Simulation summary

When AlCdSbTe (No. 160) is calculated with r2SCAN meta-GGA (remark: without LO-TO splitting), the highest Γ-point phonon frequency is 302 1/cm.

We ran PET-OMat-S (machine-learned potential) on HfN2Ti2 (No. 71) (at 2.5 GPa) (remark: without LO-TO splitting) and found that its highest Γ-point phonon frequency is 596 1/cm.

When O3Sr4 (No. 215) is calculated with GGA-PBEsol (remark: without LO-TO splitting), the highest Γ-point phonon frequency is 359 1/cm.

When ZrAg2 (I4/mmm) (on the lattice of YAg2) is calculated with r2SCAN meta-GGA (remark: without LO-TO splitting), the highest Γ-point phonon frequency is 148 1/cm.

When AgAuSc (No. 107) is calculated with r2SCAN meta-GGA (remark: without LO-TO splitting), the highest Γ-point phonon frequency is 218 1/cm.

We ran r2SCAN meta-GGA on AlAuS4Sn (No. 82) (remark: without LO-TO splitting) and found that its highest Γ-point phonon frequency is 441 1/cm.

We ran GGA-PBEsol on Mo8Ta (No. 139) (+2.25% shear strain between [001] and [100]) (remark: without LO-TO splitting) and found that its highest Γ-point phonon frequency is 275 1/cm.

We ran GGA-PBEsol on HfNb5 (No. 12) (-0.5% uniaxial strain along [100]) (remark: without LO-TO splitting) and found that its highest Γ-point phonon frequency is 198 1/cm.

When NiTi2 (No. 139) (+1.2% biaxial strain in the (001) plane) is calculated with r2SCAN meta-GGA (remark: without LO-TO splitting), the highest Γ-point phonon frequency is 326 1/cm.

We ran HSE06 hybrid DFT on trimanganese silicide (No. 221) (on the lattice of Mn3Ge) (remark: doubtful; without LO-TO splitting) and found that its highest Γ-point phonon frequency is 226 1/cm.

When AgCu5 (P4/mmm) is calculated with MACE-MPA-0 (machine-learned potential) (remark: without LO-TO splitting), the highest Γ-point phonon frequency is 225 1/cm.

When Ba2BiO6Ta (No. 12) (+2% uniaxial strain along [001], other dimensions held) is calculated with GGA-PBEsol (remark: without LO-TO splitting), the highest Γ-point phonon frequency is 740 1/cm.